DFT results

* PbSnTe$_{2}$(11$\bar{2}$0) surface in #166, 6.7 Å film: PET-OMat-S (machine-learned potential) γ$_{surf}$ 0.40 J m⁻²
* As$_{2}$S$_{5}$ in #43, substitutional selenium impurity at the sulfur site (next to 2 As), 1 in 30: DFT (r2SCAN) theoretical maximum gap around the Fermi energy 2.356 eV, theoretical gap between the highest occupied and lowest unoccupied levels 2.356 eV [observed: undoped As2S5 (amorphous): optical gap = 2.2 eV (optical absorption edge)]
* AlB$_{2}$PAs$_{2}$(100) surface in #44, 8.8 Å film: DFT (LDA) ionization energy 5.48 eV
* Ni$_{2}$AsSe$_{2}$ in #194, two-dimensional crystal, 1 layer: r2SCAN+D3(BJ) work function 5.33 eV